C8H6AgNO2 (P2_1/c, monoclinic) by r²SCAN + spin-orbit coupling => spin-orbit-induced spin splitting in the valence band 0.00 meV, valence-band linear Rashba/Dresselhaus spin-splitting coefficient 0.00 eV Å, spin splitting of the conduction band 0.00 meV, conduction-band spin-splitting coefficient α 0.00 eV Å
KSbF6 (Ia-3) by r²SCAN + spin-orbit coupling => spin-orbit-induced spin splitting in the valence band 0.00 meV, valence-band linear Rashba/Dresselhaus spin-splitting coefficient 0.00 eV Å, spin splitting of the conduction band 0.00 meV, conduction-band spin-splitting coefficient α 0.00 eV Å
Rb2LaBiTe4 (P2/m, monoclinic) by r²SCAN + spin-orbit coupling => spin-orbit-induced spin splitting in the valence band 0.00 meV, valence-band linear Rashba/Dresselhaus spin-splitting coefficient 0.00 eV Å, spin splitting of the conduction band 0.00 meV, conduction-band spin-splitting coefficient α 0.00 eV Å
Cs5KF6 (C2/m, monoclinic) by r²SCAN + spin-orbit coupling => spin-orbit-induced spin splitting in the valence band 0.00 meV, valence-band linear Rashba/Dresselhaus spin-splitting coefficient 0.00 eV Å, spin splitting of the conduction band 0.00 meV, conduction-band spin-splitting coefficient α 0.00 eV Å
adamantane (C10H16) (P-42_1c, tetragonal) by r²SCAN + spin-orbit coupling => spin-orbit-induced spin splitting in the valence band 0.00 meV, spin splitting of the conduction band 0.00 meV
Rb2In2B2P4O16(OH)2 (P-1, triclinic) by r²SCAN + spin-orbit coupling => spin-orbit-induced spin splitting in the valence band 0.00 meV, valence-band linear Rashba/Dresselhaus spin-splitting coefficient 0.00 eV Å, spin splitting of the conduction band 0.00 meV, conduction-band spin-splitting coefficient α 0.00 eV Å
C4H8N12O6 (P2_1/c, monoclinic) by r²SCAN + spin-orbit coupling => spin-orbit-induced spin splitting in the valence band 0.00 meV, valence-band linear Rashba/Dresselhaus spin-splitting coefficient 0.00 eV Å, spin splitting of the conduction band 0.00 meV, conduction-band spin-splitting coefficient α 0.00 eV Å
Ba4Bi2S (I4/mmm, tetragonal) by r²SCAN + spin-orbit coupling => spin-orbit-induced spin splitting in the valence band 0.00 meV, valence-band linear Rashba/Dresselhaus spin-splitting coefficient 0.00 eV Å, spin splitting of the conduction band 0.00 meV, conduction-band spin-splitting coefficient α 0.00 eV Å
SnSi2Te6 (C2/c, monoclinic) by r²SCAN + spin-orbit coupling => spin-orbit-induced spin splitting in the valence band 0.00 meV, valence-band linear Rashba/Dresselhaus spin-splitting coefficient 0.00 eV Å, spin splitting of the conduction band 0.00 meV, conduction-band spin-splitting coefficient α 0.00 eV Å
Rb2Y2ZrS6 (C2/m, monoclinic) by r²SCAN + spin-orbit coupling => spin-orbit-induced spin splitting in the valence band 0.00 meV, valence-band linear Rashba/Dresselhaus spin-splitting coefficient 0.00 eV Å, spin splitting of the conduction band 0.00 meV, conduction-band spin-splitting coefficient α 0.00 eV Å
trirutile Al2TeO6 by r²SCAN + spin-orbit coupling => spin-orbit-induced spin splitting in the valence band 0.00 meV, valence-band linear Rashba/Dresselhaus spin-splitting coefficient 0.00 eV Å, spin splitting of the conduction band 0.00 meV, conduction-band spin-splitting coefficient α 0.00 eV Å
magnesium telluride (R-3m, rhombohedral) by r²SCAN + spin-orbit coupling => spin-orbit-induced spin splitting in the valence band 0.00 meV, valence-band linear Rashba/Dresselhaus spin-splitting coefficient 0.00 eV Å, spin splitting of the conduction band 0.00 meV, conduction-band spin-splitting coefficient α 0.00 eV Å
NaTlIn2I4 (P2/m, monoclinic) by r²SCAN + spin-orbit coupling => spin-orbit-induced spin splitting in the valence band 0.00 meV, valence-band linear Rashba/Dresselhaus spin-splitting coefficient 0.00 eV Å, spin splitting of the conduction band 0.00 meV, conduction-band spin-splitting coefficient α 0.00 eV Å
K2LiIrCl6 (P-3m1, trigonal) by r²SCAN + spin-orbit coupling => spin-orbit-induced spin splitting in the valence band 0.00 meV, valence-band linear Rashba/Dresselhaus spin-splitting coefficient 0.00 eV Å, spin splitting of the conduction band 0.00 meV, conduction-band spin-splitting coefficient α 0.00 eV Å
NaCa2GaF8 (Cmmm) by r²SCAN + spin-orbit coupling => spin-orbit-induced spin splitting in the valence band 0.00 meV, valence-band linear Rashba/Dresselhaus spin-splitting coefficient 0.00 eV Å, spin splitting of the conduction band 0.00 meV, conduction-band spin-splitting coefficient α 0.00 eV Å
C6H10CdN4O8S2 (P2_1/c, monoclinic) by r²SCAN + spin-orbit coupling => spin-orbit-induced spin splitting in the valence band 0.00 meV, valence-band linear Rashba/Dresselhaus spin-splitting coefficient 0.00 eV Å, spin splitting of the conduction band 0.00 meV, conduction-band spin-splitting coefficient α 0.00 eV Å
Ca3S2Cl2 (C2/m) by r²SCAN + spin-orbit coupling => spin-orbit-induced spin splitting in the valence band 0.00 meV, valence-band linear Rashba/Dresselhaus spin-splitting coefficient 0.00 eV Å, spin splitting of the conduction band 0.00 meV, conduction-band spin-splitting coefficient α 0.00 eV Å
SrCaPI (R3m, rhombohedral) by r²SCAN + spin-orbit coupling => spin-orbit-induced spin splitting in the valence band 0.00 meV, spin splitting of the conduction band 0.00 meV
YScTeO6 (P-31c, trigonal) by r²SCAN + spin-orbit coupling => spin-orbit-induced spin splitting in the valence band 0.00 meV, valence-band linear Rashba/Dresselhaus spin-splitting coefficient 0.00 eV Å, spin splitting of the conduction band 0.00 meV, conduction-band spin-splitting coefficient α 0.00 eV Å
CsBeF3 (Pnma, orthorhombic) by r²SCAN + spin-orbit coupling => spin-orbit-induced spin splitting in the valence band 0.00 meV, valence-band linear Rashba/Dresselhaus spin-splitting coefficient 0.00 eV Å, spin splitting of the conduction band 0.00 meV, conduction-band spin-splitting coefficient α 0.00 eV Å
AcAg2BS4 (I222) by r²SCAN + spin-orbit coupling => spin-orbit-induced spin splitting in the valence band 0.00 meV, valence-band linear Rashba/Dresselhaus spin-splitting coefficient 0.06 eV Å, spin splitting of the conduction band 2 meV, conduction-band spin-splitting coefficient α 0.09 eV Å
Fr3OsH7 (Fmm2) by r²SCAN + spin-orbit coupling => spin-orbit-induced spin splitting in the valence band 2 meV, spin splitting of the conduction band 0.00 meV
Li2TlSb (Fm-3m, cubic) by r²SCAN + spin-orbit coupling => spin-orbit-induced spin splitting in the valence band 0.00 meV, valence-band linear Rashba/Dresselhaus spin-splitting coefficient 0.00 eV Å, spin splitting of the conduction band 0.00 meV, conduction-band spin-splitting coefficient α 0.00 eV Å
Sn3Se2S2 (C2/m, monoclinic) by r²SCAN + spin-orbit coupling => spin-orbit-induced spin splitting in the valence band 0.00 meV, valence-band linear Rashba/Dresselhaus spin-splitting coefficient 0.00 eV Å, spin splitting of the conduction band 0.00 meV, conduction-band spin-splitting coefficient α 0.00 eV Å